Simulation summary

r2SCAN gives FeSbS (P2_1/c) (at T = 300 K) a lattice thermal conductivity (a) of 18 W/(m K), a lattice thermal conductivity (b) of 15 W/(m K) and a lattice thermal conductivity (c) of 18 W/(m K).
r2SCAN gives Al3Ru2 (I4/mmm) (at T = 600 K) (remark: metallic, and in good metals electrons carry most of the heat; by r2SCAN, their part is 87 W/(m K) at 300 K; the lattice part leaves out scattering by electrons, so may be too high) a lattice thermal conductivity of 7.9 W/(m K), an isotopically pure lattice thermal conductivity of 8.1 W/(m K), a lattice thermal conductivity in 100 nm grains of 5.5 W/(m K), a lattice thermal diffusivity of 2.7 mm²/s, an isochoric heat capacity of 2.95 MJ/(m³ K) and a heat capacity weighted anharmonic linewidth percent of frequency of 1.6.
r2SCAN+U predicts that MnZn2O4 (P4_322) (at T = 300 K) has a lattice thermal conductivity of 12 W/(m K), an isotopically pure lattice thermal conductivity of 12 W/(m K), a lattice thermal conductivity in 100 nm grains of 4.9 W/(m K), a lattice thermal diffusivity of 4.0 mm²/s, an isochoric heat capacity of 3.05 MJ/(m³ K) and a heat capacity weighted anharmonic linewidth percent of frequency of 1.8.
r2SCAN gives AlNb4C3 (P6_3/mmc) (at T = 600 K) (remark: metallic, and in good metals electrons carry most of the heat; by r2SCAN, their part is 17 W/(m K) at 300 K; the lattice part leaves out scattering by electrons, so may be too high) a lattice thermal conductivity (a) of 27 W/(m K), a lattice thermal conductivity (b) of 27 W/(m K) and a lattice thermal conductivity (c) of 8.1 W/(m K).
r2SCAN gives CrOSe (C2/m) (at T = 300 K) a lattice thermal conductivity of 19 W/(m K), an isotopically pure lattice thermal conductivity of 20 W/(m K), a lattice thermal conductivity in 100 nm grains of 9.4 W/(m K), a lattice thermal diffusivity of 8.4 mm²/s, an isochoric heat capacity of 2.24 MJ/(m³ K) and a heat capacity weighted anharmonic linewidth percent of frequency of 1.0.
r2SCAN predicts that PtMgSr3O6 (R-3c) (at T = 300 K) has a lattice thermal conductivity of 5.3 W/(m K), an isotopically pure lattice thermal conductivity of 5.3 W/(m K), a lattice thermal conductivity in 100 nm grains of 3.9 W/(m K), a lattice thermal diffusivity of 2.1 mm²/s, an isochoric heat capacity of 2.50 MJ/(m³ K) and a heat capacity weighted anharmonic linewidth percent of frequency of 1.9.
r2SCAN+rVV10 predicts that yttrium(III) telluride (C2/m) (at T = 300 K) has a lattice thermal conductivity (a) of 3.6 W/(m K), a lattice thermal conductivity (b) of 3.3 W/(m K) and a lattice thermal conductivity (c) of 3.1 W/(m K).
r2SCAN predicts that CuSrBaO3 (C2/m) (at T = 300 K) has a lattice thermal conductivity of 5.5 W/(m K), an isotopically pure lattice thermal conductivity of 5.5 W/(m K), a lattice thermal conductivity in 100 nm grains of 3.5 W/(m K), a lattice thermal diffusivity of 2.4 mm²/s, an isochoric heat capacity of 2.31 MJ/(m³ K) and a heat capacity weighted anharmonic linewidth percent of frequency of 2.7.
r2SCAN+rVV10 gives zirconium disulfide (R-3m) (at T = 300 K) a lattice thermal conductivity (a) of 14 W/(m K), a lattice thermal conductivity (b) of 14 W/(m K) and a lattice thermal conductivity (c) of 2.4 W/(m K). In the lab, ZrS2 (P-3m1) shows a thermal conductivity of 2.22 W/(m K).
r2SCAN gives AlCoCuSe4 (P4_122) (at T = 300 K) (remark: metallic, and in good metals electrons carry most of the heat; the lattice part leaves out scattering by electrons, so may be too high) a lattice thermal conductivity (a) of 7.5 W/(m K), a lattice thermal conductivity (b) of 7.5 W/(m K) and a lattice thermal conductivity (c) of 8.0 W/(m K).
r2SCAN+U predicts that GaInCoO4 (Imma) (at T = 300 K) has a lattice thermal conductivity of 22 W/(m K), an isotopically pure lattice thermal conductivity of 22 W/(m K), a lattice thermal conductivity in 100 nm grains of 9.0 W/(m K), a lattice thermal diffusivity of 7.7 mm²/s, an isochoric heat capacity of 2.84 MJ/(m³ K) and a heat capacity weighted anharmonic linewidth percent of frequency of 1.4.
r2SCAN+rVV10 gives magnesium tungstate (C2/c) (at T = 300 K) a lattice thermal conductivity of 5.2 W/(m K), an isotopically pure lattice thermal conductivity of 5.2 W/(m K), a lattice thermal conductivity in 100 nm grains of 3.8 W/(m K), a lattice thermal diffusivity of 2.0 mm²/s, an isochoric heat capacity of 2.56 MJ/(m³ K) and a heat capacity weighted anharmonic linewidth percent of frequency of 2.8.